r2SCAN+SOC gives the (110) surface of tetragonal Ag3Cu [P4/mmm, No. 123] (8.0 Å film) (remark: doubtful) an average DOS within approximately ±0.2 eV of the Fermi level of 0.354 states/eV per atom.